Relaxed structures from a DFT study of a Si vacancy near the interface of Si2N2O on Si(001)

They can include metastable forms and reference structures, such as a clean host or a free molecule. Learned potentials proposed many of the starting structures, and made any amorphous part.

A periodic cell (H16N100O50Si321, charge -1, net moment 1 μB), relaxed in HSE06:
487
Lattice="11.5491 11.5491 0 -11.5491 11.5491 0 -0.0578 0.2343 28.0609" pbc="T T T"
O -4.224 7.481 0.106
O 7.319 7.483 0.072
N -0.212 11.782 0.16
N 11.323 11.769 0.16
N -8.045 14.876 0.37
N 3.503 14.879 0.362
Si 6.529 11.489 0.643
Si -2.047 3.904 0.729
Si -5.004 11.512 0.683
Si -2.048 15.459 0.734
Si 5.858 7.646 0.829
Si -5.684 7.636 0.868
Si 1.382 7.774 0.89
Si -10.17 11.883 0.885
Si 1.389 11.883 0.889
Si -6.449 15.246 0.941
Si 5.096 15.24 0.944
Si 1.357 19.311 0.926
Si -1.06 7.802 1.012
Si 9.699 11.648 0.976
Si -1.838 11.654 0.976
Si -1.076 19.35 1.025
Si 2.081 4.021 1.145
Si 2.08 15.568 1.142
Si -9.648 9.811 2.045
Si 1.907 9.809 2.042
Si -1.916 5.862 2.098
Si 5.959 9.65 2.083
Si -5.584 9.655 2.099
Si 5.811 13.348 2.111
Si -5.722 13.367 2.133
Si -1.919 17.41 2.109
Si 5.583 5.724 2.18
Si 5.585 17.26 2.201
Si -2.012 2.056 2.256
Si -1.778 9.682 2.254
Si -2.007 13.607 2.26
Si -1.789 21.231 2.261
Si 1.684 2.082 2.414
Si 1.94 5.986 2.361
Si 1.682 13.632 2.415
Si 1.929 17.524 2.38
Si -7.641 9.764 3.388
Si 3.91 9.757 3.386
Si -3.9 5.812 3.46
Si -7.73 13.464 3.498
Si 3.813 13.46 3.496
Si -3.905 17.363 3.456
Si -0.055 5.776 3.601
Si -3.752 9.622 3.568
Si 7.784 9.618 3.565
Si 0.107 9.75 3.62
Si -3.903 13.539 3.607
Si 7.632 13.533 3.589
Si -0.062 17.317 3.619
Si 0.1 21.299 3.623
Si -0.175 2.038 3.747
Si 3.84 5.927 3.701
Si 3.833 17.476 3.711
Si -0.173 13.589 3.753
Si -3.87 3.928 4.906
Si -3.844 7.71 4.917
Si 0.011 7.767 4.921
Si -7.663 7.902 4.929
Si 3.891 7.893 4.929
Si -7.697 11.597 4.903
Si -3.827 11.58 4.923
Si 3.844 11.591 4.899
Si 7.713 11.58 4.911
Si -7.684 15.424 4.886
Si 3.845 15.422 4.886
Si -3.852 15.484 4.912
Si -3.853 19.255 4.918
Si 0.002 19.314 4.926
Si -0.015 0.076 5.022
Si -0.015 11.623 5.023
Si -0.046 3.944 5.051
Si -0.053 15.487 5.072
Si -1.986 3.934 6.334
Si 1.955 3.889 6.278
Si -5.75 7.815 6.31
Si -1.917 7.757 6.298
Si 1.95 7.783 6.283
Si 5.796 7.791 6.32
Si -9.601 11.621 6.308
Si -5.762 11.614 6.275
Si 1.945 11.616 6.312
Si 5.78 11.611 6.263
Si 9.596 11.594 6.336
Si 1.947 15.43 6.298
Si -5.765 15.465 6.276
Si 5.755 15.475 6.27
Si -1.928 19.296 6.304
Si 1.943 19.335 6.283
Si -1.944 11.594 6.35
Si -1.984 15.477 6.364
Si -5.78 5.848 7.636
Si 1.98 5.82 7.62
Si 5.772 13.545 7.642
Si 1.963 17.374 7.625
Si -1.943 1.995 7.668
Si -1.925 5.844 7.679
Si -9.619 9.7 7.668
Si -5.743 9.735 7.688
Si -1.935 9.676 7.701
Si 1.926 9.694 7.672
Si 5.792 9.726 7.669
Si -9.59 13.545 7.666
Si -5.728 13.543 7.66
Si -1.934 13.533 7.701
Si 1.94 13.531 7.685
Si -5.756 17.368 7.66
Si -1.934 17.389 7.707
Si -1.946 21.223 7.688
Si 0.01 2.002 8.999
Si 0.045 5.798 8.979
Si 3.876 5.797 9.015
Si -3.856 5.852 9.015
Si -7.683 9.723 9.03
Si 0.014 9.684 9.045
Si 3.864 9.718 9.026
Si 0.008 13.525 9.046
Si 3.855 13.54 9.041
Si -7.662 13.571 9.013
Si 7.688 13.562 9.025
Si 0.036 17.344 8.999
Si 3.859 17.378 9.01
Si 0.008 21.239 9.024
Si -3.84 9.738 9.086
Si 7.688 9.715 9.059
Si -3.825 13.52 9.093
Si -3.846 17.355 9.079
Si 0.044 7.708 10.329
Si 3.893 7.745 10.301
Si -7.685 7.764 10.338
Si 0.036 19.273 10.33
Si -3.822 3.934 10.401
Si 0.04 3.901 10.4
Si -3.865 7.774 10.36
Si -11.532 11.644 10.364
Si 0.016 11.612 10.428
Si 3.823 11.635 10.438
Si -7.657 11.678 10.386
Si 7.686 11.663 10.408
Si -7.67 15.449 10.444
Si 0.032 15.443 10.423
Si 3.867 15.466 10.405
Si -3.87 19.312 10.378
Si -3.774 11.635 10.525
Si -3.796 15.417 10.495
Si -1.903 7.723 11.639
Si 2 7.739 11.643
Si -1.901 19.272 11.65
Si -5.787 7.744 11.711
Si 5.752 7.727 11.724
Si -9.597 11.723 11.722
Si 9.644 11.655 11.722
Si 1.953 19.324 11.694
Si -1.88 3.919 11.774
Si 1.94 3.905 11.82
Si 1.896 11.626 11.844
Si -5.761 11.67 11.801
Si 5.757 11.672 11.779
Si -5.749 15.414 11.835
Si 1.952 15.468 11.795
Si 5.8 15.474 11.754
Si -1.805 11.567 11.918
Si -1.831 15.369 11.881
Si -5.81 9.678 13.016
Si 5.689 9.678 13.011
Si -9.616 9.759 12.957
Si -1.903 21.211 12.954
Si -5.753 5.838 13.108
Si -1.896 5.889 13.08
Si 1.973 5.894 13.093
Si -1.817 9.511 13.134
Si 1.823 9.583 13.058
Si -5.768 17.366 13.137
Si -1.933 17.403 13.079
Si 1.961 17.438 13.109
Si -1.84 1.994 13.157
Si 1.998 13.587 13.242
Si 5.829 13.606 13.187
Si -5.716 13.533 13.298
Si -9.597 13.557 13.257
Si -1.668 13.45 13.389
Si 7.678 9.547 14.2
Si -3.851 9.479 14.258
Si -7.748 9.714 14.339
Si 3.742 9.705 14.349
Si 0.022 21.441 14.277
Si 0.047 6.373 14.366
Si -0.014 17.611 14.386
Si -3.826 5.797 14.459
Si 3.875 5.816 14.52
Si 7.791 13.503 14.505
Si -3.838 17.324 14.485
Si 3.89 17.388 14.496
Si 0.012 2.153 14.65
Si 0.041 8.91 14.57
Si -3.688 13.426 14.604
Si 3.931 13.622 14.602
Si -7.689 13.523 14.703
Si 0.331 13.622 14.93
Si 7.65 11.382 15.574
Si 3.754 7.82 15.745
Si -3.693 11.286 15.662
Si -3.942 19.314 15.731
Si 3.787 19.38 15.72
Si 0 19.614 15.668
Si 0.006 4.401 15.757
Si -3.915 7.711 15.801
Si 3.774 11.577 15.788
Si -3.717 3.904 15.873
Si -7.679 11.44 15.921
Si -3.695 15.425 15.913
Si 0.067 15.831 15.854
Si -0.084 23.127 15.931
Si -7.727 15.534 16.075
Si 3.834 15.593 16.06
Si 0.146 10.049 16.692
Si 1.538 11.971 16.695
Si -1.95 8.324 16.919
Si -5.604 10.658 16.891
Si 5.794 10.73 16.853
Si -1.985 19.803 16.895
Si 1.741 7.624 16.997
Si 5.644 8.188 17.045
Si -5.885 8.159 17.063
Si 9.366 11.15 17.144
Si 1.868 19.467 17.087
Si -5.639 15.192 17.218
Si 5.905 15.252 17.205
Si -1.805 4.469 17.25
Si 1.772 4.555 17.29
Si -9.69 11.123 17.257
Si -1.782 15.99 17.309
Si 1.828 16.296 17.324
Si -2.05 10.91 17.352
N 1.247 9.095 17.831
N 1.627 6.176 18.015
N 9.106 9.621 18.03
O -2.169 12.44 18.048
O 9.275 12.575 17.993
N 1.714 17.932 18.042
N 1.915 21.027 17.995
H -1.436 3.37 18.171
N -2.633 9.496 18.206
N 6.069 13.766 18.227
N -5.462 13.713 18.252
H -1.461 14.914 18.271
O 1.431 3.421 18.437
Si -1.805 6.6 18.406
O 5.333 7.24 18.395
O -6.255 7.271 18.438
N 1.821 12.437 18.39
Si -1.778 18.161 18.447
O 1.478 15.219 18.519
N -9.617 12.19 18.625
N -5.235 16.213 18.62
N 6.284 16.251 18.623
Si -5.388 12.012 18.724
Si 6.111 12.074 18.69
N -3.325 7.039 19.12
N -3.292 18.736 19.064
Si 1.709 2.183 19.426
Si 5.502 5.958 19.394
Si 8.285 8.883 19.442
Si 1.671 13.875 19.381
Si 5.488 17.538 19.432
Si 1.43 9.396 19.543
N 4.772 11.247 19.536
Si 3.196 11.924 19.504
Si -2.685 12.949 19.489
Si 8.818 13.023 19.468
Si -4.905 14.777 19.494
Si 6.611 14.816 19.487
N -0.582 6.985 19.647
Si -3.353 8.719 19.559
N -6.699 11.205 19.605
N -0.536 18.623 19.634
Si 1.063 6.521 19.652
Si -8.232 11.892 19.719
Si 1.112 18.145 19.688
Si 1.653 21.034 19.699
N 7.456 12.052 19.847
H -3.557 6.491 19.94
O 6.789 9.424 19.87
N -4.059 11.996 19.879
N 3.303 13.612 19.912
N 8.22 14.583 19.943
H -3.654 18.258 19.882
N 4.102 5.12 19.969
O -4.804 9.325 20.013
N -8.193 13.601 19.967
N -3.304 14.518 19.951
N 4.091 16.685 19.997
O 0.075 21.232 20.042
O -0.08 9.623 20.096
N 2.052 7.914 20.237
N 2.341 10.658 20.363
O 10.087 12.733 20.436
N 2.086 19.489 20.36
O -1.441 12.694 20.492
N -9.021 10.642 20.638
Si -7.435 14.961 20.647
Si 4.075 14.951 20.631
Si -0.8 8.312 20.746
Si 5.468 10.046 20.672
Si -0.722 19.975 20.708
N 1.331 5.295 20.765
O 6.247 6.482 20.802
Si -6.085 10.007 20.78
O 5.666 14.645 20.811
O -5.847 14.653 20.828
N 1.325 16.905 20.798
N 0.791 2.484 20.943
O -5.332 6.49 20.858
N 0.756 14.097 20.909
N -2.343 20.373 20.914
N -2.421 8.641 21.027
Si 2.987 5.467 21.206
Si 2.989 17.027 21.245
N 4.693 8.612 21.354
N -6.871 8.602 21.487
Si -0.732 2.075 21.581
Si -4.071 11.856 21.591
Si 7.46 11.898 21.563
Si -0.725 13.629 21.602
Si 3.034 8.141 21.694
Si -3.145 14.777 21.667
Si 8.409 14.821 21.657
O -1.53 3.501 21.774
Si 1.335 3.897 21.787
O -1.546 15.042 21.806
Si 1.307 15.482 21.779
Si 3.035 19.684 21.833
N 3.055 3.885 21.864
N 5.989 11.147 21.929
N 3.024 15.424 21.859
N -5.552 11.14 22.002
H -3.884 4.443 22.102
Si -5.689 7.458 22.138
Si 5.87 7.473 22.059
Si 2.334 10.798 22.075
H -3.908 15.943 22.094
O -0.066 8.117 22.182
O -0.071 19.741 22.182
Si -9.146 10.782 22.309
N -2.859 10.942 22.347
N 8.669 10.991 22.328
N 3.056 6.608 22.451
Si -2.922 9.258 22.529
Si 8.65 9.306 22.456
O 3.565 11.713 22.506
N -3.529 13.288 22.485
N 8.007 13.329 22.465
N 3.038 18.13 22.527
N 7.13 8.491 22.705
O 1.045 11.474 22.733
N -4.45 8.482 22.82
N 2.508 9.291 22.832
O -10.49 11.451 22.846
O -7.956 11.7 22.81
N -9.026 9.255 23.008
Si 5.042 11.878 23.128
N -0.828 1.429 23.203
Si -6.423 11.874 23.246
N -0.817 12.973 23.22
N 5.105 13.582 23.338
H 5.993 14.062 23.327
N 0.791 4.281 23.435
N 5.362 6.409 23.435
Si -2.423 12.245 23.4
Si 9.102 12.278 23.39
N -6.397 13.586 23.387
H -5.524 14.091 23.381
N 0.775 15.802 23.439
N -6.199 6.377 23.49
H 6.738 8.838 23.579
Si -0.481 8.061 23.742
H -4.869 8.863 23.665
Si -0.489 19.619 23.741
O -3.622 17.605 23.844
Si 0.788 1.113 23.883
O -3.626 6.04 23.883
Si 3.755 5.995 23.945
N -1.837 9.116 23.938
Si 0.798 12.617 23.86
N -1.043 18.042 23.947
N -1.853 20.678 23.895
N -1.049 6.497 23.977
N -9.372 13.703 23.954
N 2.18 13.661 23.957
Si 3.744 17.521 24.001
Si -7.695 14.17 24.29
Si 3.845 14.161 24.289
N 3.483 4.336 24.417
Si -0.25 5.105 24.436
N 3.457 15.862 24.437
Si -0.256 16.648 24.432
Si 2.178 9.366 24.512
Si -5.046 5.973 24.631
Si -5.043 17.546 24.589
Si 1.881 3.708 24.668
N 5.301 11.375 24.74
Si 1.859 15.215 24.667
Si 2.137 20.904 24.662
Si -2.368 5.929 24.849
N 0.885 8.218 24.788
H 1.772 10.704 24.821
N -6.128 11.369 24.844
Si -2.371 17.485 24.819
N -3.025 11.571 24.914
N 8.499 11.581 24.894
N 0.831 19.753 24.857
N -1.685 4.349 25.035
H -9.853 10.683 24.969
N -1.698 15.905 25.031
H 5.114 10.432 25.051
H -6.368 10.44 25.161
Si -2.353 10.036 25.297
Si 9.189 10.05 25.26
O 6.528 16.032 25.264
O -5.01 16.067 25.256
N 3.192 6.795 25.374
O 0.549 12.221 25.42
O -10.997 12.294 25.447
N 3.177 18.341 25.416
O 3.44 9.298 25.614
O 6.417 7.166 25.726
Si 1.505 7.003 25.846
O -5.134 7.13 25.78
O -8.145 9.304 25.752
N 0.669 5.545 25.875
N 0.663 17.064 25.873
Si 1.482 18.528 25.881
Si 5.402 12.523 26.018
N -7.431 13.646 25.96
N 4.121 13.64 25.958
O -3.476 9.192 26.131
O 8.08 9.21 26.112
Si -6.129 12.557 26.074
N -4.679 13.529 26.138
N 6.852 13.502 26.123
O -2.672 18.239 26.227
N 1.638 3.265 26.336
O -2.669 6.672 26.263
O -1.152 10.489 26.304
N -1.752 13.293 26.331
N 9.783 13.286 26.326
N 1.62 14.776 26.339
O -1.144 22.051 26.251
Si -3.291 12.542 26.37
Si 8.247 12.533 26.364
Si -1.791 3.428 26.459
Si -0.574 12.023 26.535
Si 10.967 12.03 26.535
Si -1.793 14.987 26.46
Si -3.87 7.709 26.613
Si 3.536 7.984 26.587
Si -4.671 15.193 26.607
Si 6.871 15.162 26.612
Si -3.872 19.275 26.58
Si 3.514 19.498 26.658
Si -8.612 13.995 27.143
Si 2.941 13.986 27.142
Si 0.796 4.433 27.259
Si 0.794 15.96 27.259
N -3.18 3.863 27.381
N 1.984 7.716 27.354
O 5.465 11.644 27.403
N -3.178 15.435 27.385
N 1.956 19.214 27.401
O -6.105 11.714 27.478
O -5.761 15.775 27.605
O 5.796 15.763 27.616
N -0.76 3.983 27.7
O -6.871 8.023 27.744
O 4.691 8.07 27.685
H -1.536 8.159 27.664
N -0.763 15.535 27.706
H -1.538 19.702 27.672
O -9.156 12.577 27.781
O 2.416 12.564 27.79
N 8.136 11.843 28
N -3.408 11.856 28.01

A periodic cell (H16N100O50Si321, charge -2), relaxed in HSE06:
487
Lattice="11.5491 11.5491 0 -11.5491 11.5491 0 -0.0578 0.2343 28.0609" pbc="T T T"
O -4.223 7.489 0.109
O 7.307 7.487 0.063
N -0.213 11.781 0.143
N -0.224 0.229 0.164
N -8.047 14.892 0.361
N 3.504 14.889 0.359
Si 6.526 11.498 0.637
Si -2.04 3.908 0.728
Si -5.009 11.52 0.685
Si -2.043 15.455 0.733
Si 5.836 7.67 0.799
Si -5.683 7.637 0.874
Si 1.386 7.796 0.863
Si -10.168 11.898 0.884
Si 1.385 11.892 0.879
Si 5.097 15.243 0.95
Si -6.453 15.256 0.938
Si 1.364 19.313 0.922
Si -1.059 7.805 1.006
Si -1.837 11.654 0.969
Si 9.7 11.652 0.979
Si -1.072 19.349 1.023
Si 2.078 4.032 1.139
Si 2.078 15.572 1.14
Si -9.647 9.816 2.042
Si 1.9 9.817 2.041
Si -1.917 5.866 2.1
Si -5.587 9.659 2.101
Si 5.951 9.658 2.078
Si 5.805 13.349 2.117
Si -5.726 13.376 2.137
Si -1.92 17.409 2.109
Si 5.569 5.743 2.165
Si 5.584 17.262 2.209
Si -2.014 2.06 2.26
Si 1.937 6.003 2.345
Si -1.779 9.683 2.252
Si -2.009 13.605 2.261
Si -1.791 21.23 2.259
Si 1.683 2.093 2.415
Si 1.676 13.636 2.414
Si 1.925 17.525 2.382
Si -7.644 9.761 3.392
Si 3.901 9.757 3.386
Si -3.903 5.809 3.47
Si -7.734 13.469 3.505
Si 3.805 13.456 3.501
Si -3.915 17.367 3.451
Si -0.053 5.785 3.6
Si -3.753 9.619 3.572
Si 7.777 9.614 3.563
Si 0.101 9.75 3.625
Si -3.905 13.539 3.612
Si 7.627 13.532 3.595
Si -0.067 17.314 3.626
Si 0.097 21.297 3.623
Si 3.831 5.932 3.697
Si 3.828 17.471 3.718
Si -0.176 2.042 3.751
Si -0.177 13.588 3.759
Si -3.879 3.924 4.921
Si -3.849 7.708 4.928
Si 0.003 7.768 4.932
Si -7.669 7.898 4.937
Si 3.88 7.893 4.934
Si -7.701 11.595 4.906
Si -3.828 11.576 4.929
Si 3.827 11.585 4.903
Si 7.699 11.574 4.915
Si -7.69 15.431 4.892
Si 3.835 15.417 4.896
Si -3.86 15.486 4.917
Si -3.863 19.254 4.924
Si -0.004 19.312 4.932
Si -0.023 0.074 5.023
Si -0.023 11.621 5.033
Si -0.051 3.951 5.056
Si -0.061 15.484 5.083
Si -1.991 3.936 6.346
Si 1.949 3.895 6.288
Si -5.758 7.806 6.323
Si -1.925 7.754 6.317
Si 1.941 7.784 6.298
Si 5.783 7.789 6.331
Si -9.607 11.615 6.307
Si -5.764 11.607 6.279
Si 1.933 11.605 6.328
Si 5.759 11.596 6.267
Si 9.586 11.587 6.338
Si 1.937 15.416 6.313
Si -5.772 15.466 6.287
Si 5.741 15.462 6.287
Si -1.936 19.288 6.313
Si 1.936 19.324 6.292
Si -1.951 11.588 6.366
Si -1.994 15.471 6.381
Si 1.969 5.823 7.639
Si 1.954 17.361 7.637
Si -1.935 5.841 7.705
Si -9.627 9.693 7.67
Si -5.745 9.73 7.699
Si -1.94 9.672 7.725
Si 1.911 9.69 7.698
Si 5.765 9.719 7.689
Si 9.588 9.669 7.696
Si -9.597 13.539 7.662
Si -5.727 13.534 7.665
Si -1.938 13.524 7.725
Si 1.923 13.515 7.708
Si 5.734 13.52 7.652
Si 9.591 13.536 7.671
Si -5.773 17.369 7.677
Si -1.946 17.384 7.728
Si 5.757 17.387 7.655
Si 0.002 1.992 8.994
Si -3.872 5.842 9.043
Si 0.039 5.807 9.008
Si 3.862 5.806 9.042
Si -7.691 9.713 9.033
Si 7.655 13.534 9.014
Si -7.665 13.561 9.006
Si 0.03 17.32 9.017
Si 3.844 17.355 9.032
Si -0.001 21.228 9.026
Si -3.848 9.733 9.109
Si 0.004 9.675 9.083
Si 3.841 9.71 9.066
Si 7.668 9.707 9.069
Si -3.83 13.506 9.116
Si 0 13.494 9.085
Si 3.825 13.505 9.08
Si -3.865 17.357 9.1
Si 0.03 19.259 10.332
Si 3.856 19.302 10.342
Si 0.031 3.887 10.396
Si 0.042 7.71 10.383
Si 3.857 7.746 10.357
Si -3.86 7.771 10.389
Si 7.647 7.769 10.405
Si -11.542 11.635 10.362
Si -7.663 11.67 10.383
Si 7.658 11.652 10.42
Si -7.679 15.434 10.436
Si 3.837 15.436 10.435
Si 7.676 15.438 10.392
Si 0.009 11.587 10.492
Si 3.773 11.609 10.51
Si -3.809 15.412 10.509
Si 0.03 15.416 10.453
Si -3.762 11.623 10.564
Si -1.912 19.257 11.641
Si -1.924 3.859 11.722
Si -5.799 7.736 11.719
Si -1.909 7.733 11.689
Si 1.979 7.761 11.738
Si 9.629 11.636 11.713
Si -9.604 11.711 11.717
Si 1.945 19.306 11.7
Si 1.94 3.885 11.812
Si 5.721 7.756 11.775
Si -5.771 11.669 11.804
Si 5.734 11.659 11.812
Si -5.769 15.421 11.84
Si 5.763 15.435 11.787
Si -1.842 15.349 11.896
Si 1.936 15.414 11.855
Si -1.802 11.504 11.993
Si 1.854 11.538 11.968
Si -1.91 21.193 12.939
Si -1.965 5.806 13.003
Si -9.628 9.749 12.953
Si -5.827 9.677 13.017
Si -1.853 1.969 13.144
Si 1.936 5.852 13.096
Si 5.641 9.706 13.097
Si -1.946 17.392 13.074
Si 1.945 17.419 13.12
Si 5.762 17.369 13.11
Si 5.783 13.569 13.249
Si -5.8 17.372 13.152
Si -1.736 9.454 13.271
Si 1.735 9.518 13.281
Si -9.608 13.542 13.254
Si -5.739 13.539 13.298
Si 1.978 13.526 13.341
Si -1.685 13.437 13.42
Si -3.856 9.485 14.224
Si 7.683 9.533 14.198
Si -0.067 6.211 14.281
Si -7.762 9.723 14.337
Si 0.01 21.443 14.266
Si -3.849 5.773 14.433
Si -0.032 17.64 14.38
Si 3.841 5.845 14.536
Si 3.71 9.757 14.505
Si 7.789 13.493 14.504
Si -3.849 17.313 14.476
Si 3.869 17.378 14.512
Si -0.001 2.117 14.645
Si -3.717 13.429 14.607
Si -7.704 13.539 14.708
Si 3.9 13.566 14.734
Si 0.009 8.662 15.044
Si 0.288 13.683 15.014
Si -3.729 11.287 15.649
Si 7.752 11.372 15.56
Si -0.019 4.329 15.722
Si -3.921 19.293 15.725
Si 3.788 19.39 15.713
Si 0.007 19.633 15.662
Si -3.935 7.706 15.753
Si 3.731 7.832 15.814
Si -3.71 3.898 15.862
Si -7.68 11.453 15.919
Si -3.706 15.427 15.916
Si 0.057 15.894 15.867
Si -0.059 23.12 15.924
Si 3.803 4.011 16.074
Si 3.963 11.575 16.102
Si 3.826 15.594 16.096
Si -1.946 8.29 16.832
Si 0.183 10.355 16.817
Si 1.581 7.806 16.863
Si -5.618 10.658 16.888
Si 5.99 10.653 16.883
Si -1.969 19.798 16.894
Si -5.879 8.151 17.048
Si 5.678 8.16 17.039
Si 1.878 19.51 17.083
Si -1.8 4.455 17.244
Si 1.734 4.62 17.247
Si 9.428 11.151 17.156
Si -5.655 15.208 17.213
Si 5.925 15.215 17.189
Si -2.093 10.936 17.335
Si -9.677 11.157 17.253
Si 1.204 12.382 17.285
Si -1.791 16.001 17.318
Si 1.826 16.36 17.337
N 2.923 11.892 17.498
N 1.183 9.223 17.842
N 1.518 6.27 17.89
N 9.139 9.619 18.034
O -2.225 12.46 18.049
O 9.316 12.577 18.006
N 1.726 17.993 18.04
N 1.92 21.065 17.996
N -2.621 9.479 18.147
H -1.475 3.374 18.203
N 6.132 13.711 18.188
N -5.482 13.726 18.252
H -1.46 14.914 18.268
O 1.44 3.492 18.43
Si -1.781 6.608 18.366
O -6.247 7.238 18.409
O 5.382 7.263 18.418
Si -1.763 18.163 18.453
N -9.623 12.237 18.619
O 1.45 15.378 18.591
N -5.233 16.224 18.616
N 6.279 16.207 18.62
Si -5.408 12.023 18.716
Si 6.236 12.025 18.686
N -3.314 7.046 19.066
N -3.271 18.741 19.07
Si 3.365 11.88 19.21
Si 1.44 13.912 19.298
Si 1.706 2.242 19.406
Si 5.525 5.975 19.397
Si 8.323 8.885 19.449
Si 5.468 17.499 19.398
Si -3.351 8.721 19.513
Si 1.434 9.469 19.509
Si -2.719 12.965 19.495
Si 8.859 13.04 19.478
Si -4.924 14.79 19.491
Si 6.582 14.764 19.478
Si 1.076 6.593 19.564
N -0.575 7.047 19.602
N -6.717 11.225 19.604
N 4.905 11.252 19.555
N -0.524 18.638 19.637
Si -8.246 11.931 19.722
N 3.128 13.567 19.657
Si 1.126 18.174 19.688
Si 1.655 21.063 19.698
H -3.569 6.476 19.863
O 6.839 9.417 19.9
N -4.087 12.006 19.883
N 7.539 12.032 19.871
N 4.052 16.657 19.922
H -3.634 18.266 19.889
N 4.108 5.161 19.951
O -4.806 9.331 19.977
N -8.204 13.64 19.97
N -3.33 14.531 19.966
N 8.189 14.574 19.972
O 0.078 21.25 20.049
N 2.084 7.973 20.175
O -0.042 9.677 20.167
N 2.325 10.82 20.174
N 2.091 19.519 20.355
O -1.481 12.707 20.505
O 10.124 12.778 20.451
Si 3.948 14.875 20.451
N -9.033 10.677 20.639
Si -7.449 15.007 20.638
N 1.339 5.373 20.708
Si -0.794 8.344 20.721
Si 5.536 10.063 20.692
O 5.526 14.52 20.705
Si -0.701 19.982 20.716
O -5.36 6.458 20.83
O 6.267 6.487 20.812
Si -6.088 10.009 20.757
O -5.866 14.683 20.828
N 1.32 16.953 20.821
N 0.784 2.56 20.929
N 0.665 14.151 20.896
N -2.319 20.371 20.929
N -2.421 8.67 20.985
Si 2.987 5.533 21.173
Si 3.002 16.988 21.217
N 4.722 8.64 21.354
N -6.863 8.598 21.462
Si -0.719 2.133 21.597
Si 3.047 8.188 21.641
Si -4.094 11.857 21.591
Si 7.515 11.897 21.581
Si -0.78 13.65 21.62
Si 1.324 3.983 21.747
Si -3.198 14.782 21.686
Si 8.395 14.826 21.674
O -1.55 3.543 21.791
N 3.039 3.952 21.844
N 2.989 15.354 21.762
Si 1.272 15.505 21.751
Si 3.048 19.676 21.815
Si 2.352 10.917 21.917
O -1.607 15.054 21.857
N -5.569 11.129 21.999
N 6.054 11.144 21.963
H -3.95 4.417 22.114
Si -5.687 7.444 22.107
Si 5.888 7.491 22.057
H -3.978 15.935 22.115
O -0.082 8.08 22.155
O -0.049 19.749 22.19
Si -9.15 10.782 22.312
N -2.878 10.946 22.342
N 8.733 10.998 22.341
N 3.062 6.667 22.43
O 3.617 11.763 22.397
Si -2.923 9.261 22.496
Si 8.677 9.312 22.466
N -3.562 13.284 22.497
N 8.031 13.331 22.488
N 3.078 18.107 22.49
O 1.074 11.581 22.615
N 7.151 8.503 22.714
N 2.476 9.392 22.696
N -4.439 8.461 22.785
O -7.967 11.7 22.832
O -10.492 11.447 22.863
N -9.01 9.246 22.997
Si 5.063 11.9 23.104
N -0.804 1.472 23.215
Si -6.431 11.872 23.246
N -0.837 12.967 23.226
N 5.139 13.596 23.35
H 6.013 14.097 23.305
N 0.801 4.338 23.418
N 5.369 6.422 23.425
Si -2.444 12.243 23.401
Si 9.136 12.291 23.405
N -6.4 13.586 23.376
H -5.524 14.085 23.364
N 0.777 15.807 23.434
N -6.184 6.383 23.484
H -4.85 8.817 23.645
H 6.75 8.862 23.579
Si -0.483 8.068 23.712
Si -0.475 19.62 23.745
Si 0.802 12.626 23.829
O -3.616 17.605 23.84
Si 0.802 1.126 23.886
O -3.619 6.035 23.889
Si 3.758 6.021 23.921
N -1.835 9.128 23.909
N -9.367 13.723 23.94
N -1.036 18.044 23.945
N -1.837 20.675 23.91
N -1.056 6.516 23.992
N 2.197 13.655 23.952
Si 3.758 17.522 23.982
Si -7.688 14.185 24.281
Si 3.863 14.167 24.276
N 3.495 4.355 24.392
Si -0.241 5.133 24.442
Si 2.176 9.411 24.393
N 3.462 15.862 24.388
Si -0.25 16.651 24.436
Si 1.892 3.731 24.633
Si -5.041 5.979 24.631
Si 1.871 15.208 24.642
Si -5.041 17.552 24.582
N 0.915 8.239 24.712
H 1.766 10.742 24.729
N 5.27 11.392 24.725
Si 2.157 20.9 24.653
N -6.128 11.378 24.846
Si -2.366 17.488 24.816
Si -2.365 5.931 24.859
N -3.037 11.566 24.914
N 8.516 11.584 24.9
N 0.847 19.755 24.856
N -1.668 4.356 25.038
H 5.059 10.453 25.033
H -9.826 10.68 24.965
N -1.693 15.909 25.032
H -6.358 10.447 25.165
Si -2.352 10.034 25.279
Si 9.205 10.052 25.268
O 6.523 16.04 25.272
O -5.009 16.075 25.256
N 3.199 6.807 25.362
O 0.548 12.223 25.392
N 3.183 18.331 25.405
O 3.44 9.315 25.501
O -10.982 12.3 25.45
O 6.422 7.176 25.715
O -8.124 9.293 25.742
Si 1.513 7.045 25.817
O -5.133 7.137 25.778
N 0.66 5.597 25.885
N 0.648 17.081 25.884
Si 1.489 18.528 25.88
Si 5.404 12.536 26.004
N -7.431 13.663 25.953
N 4.132 13.663 25.954
O -3.463 9.184 26.12
O 8.091 9.216 26.118
Si -6.132 12.568 26.073
N -4.679 13.535 26.135
N 6.862 13.506 26.118
O -2.671 18.241 26.224
N 1.642 3.306 26.309
O -2.675 6.661 26.276
O -1.145 10.487 26.28
N -1.755 13.291 26.32
N 9.794 13.29 26.326
N 1.631 14.796 26.322
O -1.128 22.055 26.258
Si -3.295 12.542 26.367
Si 8.255 12.539 26.367
Si -1.778 3.432 26.459
Si 3.537 8.037 26.532
Si -0.572 12.023 26.514
Si 10.979 12.037 26.537
Si -1.791 14.984 26.457
Si -3.869 7.71 26.617
Si -4.667 15.198 26.605
Si 6.877 15.164 26.613
Si -3.87 19.28 26.575
Si 3.527 19.488 26.651
Si -8.618 14.021 27.128
Si 2.946 14.001 27.133
Si 0.8 4.465 27.248
N 1.985 7.789 27.314
Si 0.795 15.965 27.254
N -3.171 3.863 27.378
O 5.47 11.654 27.391
N -3.174 15.436 27.382
N 1.971 19.212 27.398
O -6.112 11.728 27.479
O 4.692 8.136 27.636
O -5.756 15.776 27.605
O 5.809 15.76 27.627
N -0.749 3.991 27.7
O -6.864 8.014 27.742
H -1.545 8.166 27.662
N -0.758 15.522 27.705
H -1.539 19.698 27.671
O -9.17 12.606 27.769
O 2.411 12.581 27.78
N -3.411 11.859 28.007
N 8.138 11.851 28.002
